Relaxed structures from a DFT study of N on O's site near the interface of amorphous Al2O3 on amorphous In3GaZn2O8

They can include metastable forms and reference structures, such as a clean host or a free molecule. Learned potentials proposed many of the starting structures, and made any amorphous part.

A periodic cell (Al104Ga20In60NO315Zn40, charge -1), relaxed in HSE06:
540
Lattice="11 11 0 -11 11 0 0 0 26.1985" pbc="T T T"
O -3.464 9.446 0.249
O 0.331 10.066 0.196
O 0.366 21.099 0.222
O 7.526 9.465 0.259
In -2.706 14.517 0.299
In -2.741 3.515 0.392
O -5.464 7.156 0.619
O 5.562 7.184 0.641
In 2.571 14.747 0.646
In 2.59 3.751 0.651
Zn -4.065 11.202 0.844
Zn 6.883 11.213 0.794
Zn -7.418 11.334 0.778
Zn 3.586 11.348 0.765
O -1.749 5.169 1.019
O -1.736 16.155 1.036
Ga -5.245 16.289 1.045
Ga -5.26 5.276 1.056
In 3.486 7.465 1.099
O 1.323 7.713 1.143
In -1.607 9.088 1.073
O -5.028 14.166 1.128
O 5.989 14.194 1.147
In 3.466 18.455 1.095
In -1.64 20.113 1.126
O 1.322 18.726 1.154
O 3.879 5.221 1.414
In 0.112 6.01 1.414
O 3.868 16.209 1.421
In 0.1 17.031 1.417
Zn 0.069 2.416 1.622
Zn 0.039 13.432 1.578
O -1.802 2.265 1.719
O 3.272 9.68 1.744
O -1.836 13.265 1.685
O -7.725 9.669 1.753
Zn 1.335 9.719 1.943
O -7.702 13.03 1.924
O 3.305 13.036 1.92
Zn -9.665 9.714 1.963
O 1.06 3.982 2.272
O 1.058 14.948 2.284
O -1.531 7.489 2.402
O 5.851 11.127 2.446
O -1.565 18.489 2.431
O -5.145 11.113 2.457
O -2.148 10.501 2.563
O 8.86 10.516 2.609
O -10.131 11.801 2.593
O 0.86 11.8 2.553
Zn -2.52 5.722 2.721
Zn -2.537 16.703 2.713
O -4.457 5.658 2.756
In -5.637 13.123 2.774
In 5.355 13.129 2.783
O -4.477 16.646 2.769
O -7.084 7.258 3.15
O 3.925 7.269 3.153
Zn 4.144 5.169 3.418
Zn 4.114 16.168 3.421
Zn -2.121 2.707 3.549
Ga -0.673 11.095 3.48
Ga 10.34 11.091 3.524
Ga -8.642 12.538 3.489
Ga 2.338 12.541 3.467
Zn -2.135 13.713 3.514
O 0.581 6.502 3.611
In -6.733 9.436 3.583
O 0.248 9.446 3.63
In 4.268 9.45 3.575
O 0.567 17.494 3.607
O 0.249 20.438 3.642
O -1.548 4.492 4.025
O -3.839 12.954 3.954
O 7.162 12.962 3.955
O -1.566 15.487 4.029
Ga -0.79 7.732 4.109
Ga -0.804 18.72 4.125
O -4.86 8.92 4.204
O 6.138 8.932 4.204
In -3.741 10.693 4.167
In 7.26 10.7 4.169
O -6.268 14.495 4.184
O 4.736 14.51 4.191
In 0.662 4.436 4.31
Zn 2.33 7.098 4.295
O -7.481 11.334 4.3
O 3.512 11.345 4.288
In 0.643 15.422 4.308
Zn 2.313 18.093 4.289
O -0.961 1.48 4.633
In -4.563 6.892 4.58
In 6.435 6.902 4.586
O -0.976 12.476 4.599
O 2.682 5.264 4.835
O 2.662 16.26 4.835
O 1.777 2.58 4.894
O 1.771 13.57 4.887
O -2.452 7.136 4.996
O -2.464 18.136 5.025
O -8.06 8.687 5.228
O 2.943 8.7 5.229
Zn 1.185 9.489 5.381
Zn 1.186 20.479 5.391
O -2.183 10.167 5.596
O 8.819 10.169 5.613
In -4.691 13.883 5.617
In 6.315 13.882 5.625
O -4.131 4.992 5.684
O -4.146 15.992 5.687
O -0.16 8.1 5.889
O -0.162 19.092 5.895
O -4.654 11.489 5.997
Zn 4.323 11.506 6.042
O 6.345 11.493 5.997
In -2.029 4.974 6.058
Zn -6.673 11.505 6.051
In -2.041 15.976 6.061
In 3.119 3.883 6.229
In 3.12 14.873 6.214
O 0.12 4.859 6.284
O -5.833 6.928 6.259
O 5.168 6.94 6.27
O 0.107 15.855 6.281
Zn 1.164 1.594 6.533
In -1.844 12.048 6.477
In 9.159 12.042 6.5
Zn 1.167 12.585 6.526
O -6.482 13.39 6.615
O 4.521 13.388 6.612
O -2.883 2.943 6.758
In -2.119 8.4 6.829
O -2.89 13.942 6.751
In -2.118 19.401 6.848
O -9.84 10.656 6.873
O 1.161 10.652 6.872
Zn 0.377 6.576 7.063
In -7.108 8.244 7.114
In 3.891 8.258 7.118
Zn 0.372 17.569 7.068
Zn -5.138 5.467 7.311
Zn -5.144 16.471 7.316
O -0.4 2.038 7.502
O -0.401 13.036 7.484
O -1.648 6.41 7.638
O -6.678 10.272 7.595
O 4.317 10.287 7.598
O -1.651 17.407 7.647
O 2.128 13.818 7.749
O 2.126 2.824 7.76
O 1.785 7.759 7.862
O 1.787 18.757 7.858
O -3.82 8.73 7.963
O 7.175 8.74 7.976
In -4.554 10.748 7.999
In 6.442 10.756 8.002
O 4.167 4.708 8.083
O 4.172 15.705 8.074
Ga 0.931 9.464 8.224
Ga 0.934 20.463 8.223
O -2.634 11.547 8.391
O 8.364 11.552 8.41
In -6.995 13.524 8.705
In 4.004 13.528 8.701
O -0.817 9.137 8.792
In -3.223 13.765 8.848
O -0.815 20.131 8.781
O -4.175 4.819 8.916
O -5.044 12.705 8.93
O 5.959 12.713 8.928
In 7.78 13.773 8.856
O -4.182 15.812 8.921
In 0.367 2.999 9.122
In 0.368 13.996 9.108
Zn -2.361 5.587 9.249
O -6.621 8.009 9.207
O 4.371 8.025 9.215
Zn -2.369 16.582 9.255
O -1.566 3.834 9.719
O -1.566 14.826 9.701
Zn 2.263 7.508 9.813
O -9.168 9.63 9.834
O 1.83 9.637 9.834
In -7.03 10.075 9.848
Zn 2.257 18.509 9.81
In -4.446 8.13 9.858
In 6.55 8.146 9.873
In 3.965 10.087 9.856
In 4.804 5.206 10.049
O -7.707 12.028 9.96
O 3.291 12.045 9.974
In 4.799 16.209 10.038
O -4.919 10.156 10.165
O 6.075 10.174 10.171
In -1.73 11.082 10.182
In 9.269 11.094 10.201
O -0.104 1.291 10.334
Ga -0.864 8.059 10.345
O -0.109 12.288 10.32
Ga -0.866 19.056 10.336
O 1.792 3.777 10.399
O -2.509 7.193 10.405
O 1.809 14.766 10.376
O -2.512 18.196 10.4
O 0.509 6.916 10.63
O 0.506 17.911 10.618
Zn -9.448 11.435 10.663
Zn 1.543 11.434 10.664
O -6.412 14.256 10.713
O 4.599 14.26 10.708
Zn -5.052 12.638 10.928
Zn 5.948 12.641 10.927
O -3.033 12.666 10.878
O 7.967 12.682 10.893
O 3.19 6.32 11.047
O 3.191 17.32 11.038
O -5.011 6.506 11.125
O 5.983 6.517 11.128
O -1.175 9.516 11.522
O -1.171 20.518 11.513
Ga -8.039 13.838 11.584
Ga 2.968 13.819 11.57
In 1.401 16.334 11.831
In -1.801 2.976 11.898
In 1.391 5.345 11.854
In -1.805 13.968 11.876
O -7.284 9.522 12.01
O 3.708 9.537 12.014
Zn -3.16 6.419 12.155
Zn -3.16 17.416 12.151
In -6.532 7.471 12.287
In 4.46 7.483 12.293
O -8.897 12.361 12.302
O 2.096 12.353 12.303
O -0.167 3.996 12.437
O -0.152 14.975 12.391
O -3.063 4.556 12.621
O -3.093 15.537 12.556
O -4.788 8.532 12.723
O 6.201 8.548 12.721
O -5.654 12.207 12.689
O 5.342 12.224 12.693
Zn -5.492 10.321 12.805
Zn 5.504 10.335 12.813
O 2.898 15.148 12.839
O 2.888 4.16 12.855
O -0.971 1.418 13.311
Ga -1.096 8.979 13.31
O -0.982 12.415 13.306
Ga -1.099 19.981 13.303
O -2.32 7.593 13.508
O -2.333 18.608 13.489
Ga 0.849 1.456 13.605
Ga 0.837 12.458 13.599
O 0.607 8.401 13.744
In -8.546 9.432 13.656
In 2.452 9.452 13.664
O 0.606 19.393 13.733
O 0.852 5.695 13.991
O 3.388 7.527 14.008
O 0.85 16.691 13.961
O 3.402 18.514 14.004
Al -0.059 15.225 14.114
Al -0.047 4.226 14.164
Ga -5.104 13.038 14.205
Ga 5.903 13.034 14.216
O -5.329 14.876 14.214
Al -3.491 4.216 14.298
O 5.671 14.879 14.261
Al -3.488 15.223 14.253
Zn 3.856 4.491 14.387
O -3.298 13.415 14.438
Zn 3.832 15.466 14.394
O 7.711 13.417 14.452
In -3.892 8.501 14.602
In 7.094 8.499 14.607
O -9.637 10.963 14.554
O 1.35 10.975 14.564
O 0.946 2.897 14.744
O -4.658 10.445 14.684
O 6.352 10.467 14.683
O 0.931 13.908 14.726
O -1.588 9.947 14.828
O 9.43 9.952 14.822
O -1.597 15.522 14.908
Al 0.715 18.087 14.935
O -1.559 4.495 15.045
Al 0.739 7.101 14.95
In -1.87 12.098 15.218
In 9.145 12.087 15.217
O -3.75 16.729 15.298
O -3.727 5.697 15.368
O -7.953 9.365 15.719
O 3.045 9.385 15.723
O -0.832 18.253 15.836
O 4.053 5.773 15.919
O -0.804 7.265 15.861
Al -7.383 7.616 15.855
Al 3.637 7.637 15.861
O 5.595 7.703 15.941
O -5.748 12.569 15.928
O 5.249 12.572 15.935
O 4.038 16.767 15.925
Al -2.052 16.941 15.9
Al -2.034 5.974 15.957
O -5.39 7.674 15.953
O 1.914 6.873 16.208
O 1.895 17.86 16.193
O 3.016 3.528 16.296
Al -1.246 8.973 16.305
Al -9.185 10.52 16.262
Al 1.817 10.541 16.271
Al -4.856 11.058 16.299
Al 6.15 11.061 16.306
O 3.007 14.532 16.28
Al -1.252 19.963 16.298
Al -5.243 5.853 16.404
Al 5.781 5.866 16.407
Al 1.232 2.652 16.51
Al 1.2 13.655 16.489
O -2.93 8.467 16.619
O 8.055 8.525 16.617
O -0.613 2.077 16.682
Al 2.387 5.198 16.708
O -0.623 13.084 16.67
Al 2.351 16.187 16.716
O -3.175 11.385 16.798
O 7.827 11.429 16.791
O 0.275 9.738 16.935
O -8.96 12.138 16.88
O 2.039 12.163 16.882
O 0.28 20.714 16.926
O 0.65 4.325 17.04
Al -6.444 13.876 16.96
Al 4.54 13.875 16.953
O 0.638 15.316 17.046
O -5.242 15.178 17.198
O 5.737 15.183 17.228
Al -1.216 3.595 17.392
O -5.511 9.842 17.399
O 5.487 9.86 17.41
O -2.137 16.124 17.445
O -2.108 5.176 17.537
Al -4.47 8.274 17.493
Al 6.533 8.277 17.52
Al -1.246 14.564 17.456
O -2.952 13.85 17.817
O 8.048 13.903 17.834
O -7.173 7.747 17.862
O 3.82 7.774 17.866
O -4.402 17.463 17.932
O -4.385 6.411 17.968
Al -3.732 4.47 18.113
O -8.417 10.256 18.207
O 2.577 10.286 18.216
Al -3.731 15.425 18.162
Al -6.926 9.399 18.341
Al 7.915 12.247 18.349
Al 4.072 9.421 18.35
Al -3.091 12.217 18.356
O -6.801 13.021 18.444
O 2.538 5.322 18.459
O 4.206 13.051 18.452
O 2.502 16.315 18.466
Al 0.818 9.642 18.672
Al -8.47 12.13 18.707
Al 2.544 12.164 18.709
Al 0.821 20.626 18.668
O 1.432 2.591 18.801
O 1.421 13.582 18.834
Al 2.686 6.984 18.957
Al 2.682 17.97 18.958
Al 1.097 4.39 19.085
Al 1.046 15.386 19.102
O -0.796 3.513 19.184
O 1.305 8.025 19.157
O -4.194 8.55 19.247
O -4.541 11.608 19.184
O 6.468 11.636 19.172
O -0.793 14.501 19.224
O 1.305 19.006 19.159
O 6.789 8.546 19.276
O -0.866 9.108 19.272
O -0.847 20.127 19.278
O 0.028 5.776 19.446
O -1.679 11.892 19.38
O 9.331 11.905 19.362
Al -0.111 1.87 19.53
O -10.204 11.228 19.547
O -0.026 16.76 19.488
O 0.763 11.21 19.587
Al -0.116 12.863 19.567
Al -3.799 6.82 19.693
Al -3.805 17.745 19.723
O -3.506 4.771 19.867
Al -0.348 7.46 19.91
N -3.527 15.784 19.914
Al -0.367 18.459 19.934
Al -1.575 5.063 19.952
O -2.089 6.832 20.038
Al -5.953 12.551 19.961
Al 5.073 12.578 19.965
O -6.484 9.373 20.134
O 4.497 9.408 20.145
Al -1.655 16.08 20.063
O -2.087 17.906 20.111
Al -4.635 10.005 20.291
Al 6.361 10.007 20.296
Al -1.526 10.366 20.271
Al 9.461 10.375 20.263
O -7.654 11.877 20.395
O 3.342 11.923 20.393
O 3.423 17.797 20.546
O 3.378 6.832 20.563
O 1.819 4.344 20.905
O -5.086 6.408 20.868
O 5.88 6.473 20.948
O 1.82 15.337 20.908
O -5.199 13.84 20.995
O 5.906 13.873 20.964
O -3.039 10.208 21.073
O 7.953 10.256 21.07
O 0.445 1.924 21.266
Al -6.194 7.784 21.283
Al 4.795 7.827 21.302
O 0.426 12.912 21.308
Al -4.833 15.685 21.265
Al 6.12 15.664 21.326
O -5.444 11.359 21.405
O 5.547 11.42 21.39
Al -7.224 10.48 21.486
Al 3.784 10.543 21.479
Al -10.057 11.21 21.451
Al 0.933 11.197 21.479
O -1.18 4.657 21.631
O 0.143 7.445 21.622
O -8.942 9.845 21.555
O 2.078 9.855 21.575
Al 2.928 16.517 21.644
O 0.171 18.454 21.631
Al 2.932 5.527 21.655
O 10.397 10.44 21.734
O -1.187 15.665 21.745
O -0.605 10.404 21.752
O -4.849 8.786 21.955
O 6.113 8.887 21.984
Al 1.366 3.119 22.085
Al 1.367 14.118 22.094
O 4.326 4.612 22.247
O 4.342 15.586 22.213
Al -4.59 12.728 22.266
Al 6.492 12.72 22.3
Al 1.697 8.156 22.393
Al 1.681 19.179 22.401
Al 0.096 5.766 22.518
O -7.382 8.31 22.576
O 3.596 8.261 22.61
Al -3.454 9.528 22.64
Al 0.131 16.79 22.574
Al 7.536 9.614 22.653
O -2.898 13.185 22.706
O 8.151 13.317 22.697
O -3.835 4.871 22.834
O 1.857 6.309 22.818
O 1.917 17.348 22.816
Al -2.284 14.936 22.923
O -3.859 15.801 22.867
Al -2.19 4.117 22.985
O -8.25 13.426 23.003
O 2.752 13.399 22.997
O 0.613 4.048 23.332
O -7.043 10.92 23.297
O 3.954 10.929 23.303
O 0.707 15.086 23.349
Al -0.561 9.965 23.436
O -10.005 11.439 23.431
Al -0.568 21.032 23.429
O -2.035 8.862 23.453
O 0.978 11.409 23.461
Al -6.87 14.413 23.516
Al 4.114 14.402 23.514
O -2.045 19.945 23.474
O -3.975 10.989 23.631
O 7.018 11.116 23.572
O -5.451 13.346 23.709
O 5.568 13.404 23.689
O -1.205 5.879 23.767
O 0.731 8.789 23.865
Al -8.37 11.875 23.869
Al 2.616 11.862 23.89
O -0.959 17.033 23.917
O 0.717 19.839 23.877
O -6.034 6.43 24.09
Al -4.489 5.756 24.239
O 5.005 6.453 24.164
Al -6.912 7.887 24.206
Al 4.122 7.908 24.229
Al -2.652 12.235 24.222
Al -4.45 16.759 24.244
Al 5.394 10.81 24.334
Al 8.509 12.505 24.258
Al -1.785 7.363 24.424
Al -5.633 10.767 24.36
Al -1.741 18.444 24.443
O -1.675 3.368 24.61
O -1.224 11.262 24.562
O 9.816 11.343 24.569
O -1.692 14.496 24.566
O -3.484 7.109 24.84
O -5.67 9.071 24.822
O 5.36 9.112 24.817
O -3.446 18.127 24.823
Al 0.024 14.945 24.937
Al 0.061 3.837 24.966
Al 0.477 11.63 25.342
O -7.003 14.375 25.303
O 3.99 14.388 25.299
Al 0.521 0.61 25.358
O 2.797 8.058 25.365
O 2.776 19.047 25.353
O -8.659 11.638 25.545
O -4.426 4.612 25.588
Al 0.993 8.407 25.627
O 2.302 11.663 25.57
O -3.567 12.753 25.644
Al -5.35 13.535 25.611
Al 5.67 13.592 25.589
O -4.393 15.645 25.62
Al 0.977 19.44 25.64
O 7.437 12.795 25.655
O -0.77 7.771 25.795
Al -4.498 8.195 25.821
Al 6.52 8.2 25.805
O -5.832 11.721 25.845
O 5.165 11.764 25.823
O 0.363 13.357 25.814
O 0.439 2.325 25.864
O -0.792 18.867 25.86
O 1.017 4.928 25.974
O 1.026 15.946 26.007
